{"formula": "hydroxylated (0001) surface of α-Al2O3 with a bridging OH density of 15.3 nm⁻²", "case": "C atom (in C4H12NSi; bonded to 3 H and N; one of 2 alike) of the adsorbed product of the step O-H* + SiMe2(NMe2)2 → O-SiMe2(NMe2)* + HNMe2, surface concentration Γ = 0.73 nm⁻²", "xc": "r2SCAN+rVV10", "remark": "the product may have lower forms", "min. C-H bond distance [Å]": 1.09, "longest C–H bond length [Å]": 1.10, "length of the C–N bond [Å]": 1.46, "height above the topmost non-hydrogen atom of the adsorbate-free surface [Å]": 2.9}